First-principles data

amorphous HfO2 with 6.7 OH/nm², GaCl3 adsorbed on a full inhibitor layer of aniline (bound by aniline + OH* → C6H6N* + H2O; 4.2 per nm²), less one molecule per cell,, 1.19 nm² supercell, gas pressure 10 Pa by transition-state theory on rev-vdW-DF2//r²SCAN+rVV10 (remark: not checked against measurements; one patch of a glass that a learned potential made; with estimated vibrations) => log10(θ) at adsorption-desorption equilibrium for the intact molecule, 250 °C, reactions ignored -4.0
bare TiN(100), MoCl5 adsorbed on a full inhibitor layer of butylsilane (bound by SiH3(nBu) → SiC4H11* + ½ H2; 5.6 per nm²), less one molecule per cell,, 1.78 nm² cell, gas at 10 Pa by transition-state theory on rev-vdW-DF2//r²SCAN+rVV10 (remark: not checked against measurements; the adsorbed precursor is ionized, so this holds only at about one per cell; with estimated vibrations) => log10(θ) at adsorption-desorption equilibrium for the intact molecule, 400 °C, reactions ignored -7.0
clean Ru(0001), bis(ethylcyclopentadienyl)ruthenium adsorbed on a full inhibitor layer of octylphosphonic acid (bound by OctPO3H2 → PC8H18O3* + ½ H2; 5.7 per nm²), less one molecule per cell,, 1.57 nm² supercell, gas pressure 10 Pa by transition-state theory on optB88-vdW//r²SCAN+rVV10 (remark: not checked against measurements; the reference layer relaxed to a lower form; with estimated vibrations) => log10(θ) at adsorption-desorption equilibrium for the intact molecule, 250 °C, reactions ignored -6.1
clean W(110), (cyclopentadienyl)tris(dimethylamido)hafnium adsorbed on a full inhibitor layer of (dimethylamino)dimethyl(octyl)silane (bound by SiMe2(nOct)(NMe2) → SiC11H26N* + CH3*; 1.3 per nm²), 1.48 nm² supercell, gas pressure 10 Pa by transition-state theory on r²SCAN+rVV10 (remark: not checked against measurements; with estimated vibrations) => log10(θ) at adsorption-desorption equilibrium for the intact molecule, 250 °C, reactions ignored -6.9
α-cristobalite SiO2(101) with a surface OCH3 density of 4.9 nm⁻², tricarbonyl(trimethylenemethane)ruthenium adsorbed, 1.63 nm² supercell, gas pressure 10 Pa by transition-state theory on HSE06-D3(BJ)//r²SCAN+rVV10 (remark: not checked against measurements) => log10(θ) at adsorption-desorption equilibrium for the intact molecule, 250 °C, reactions ignored -8.8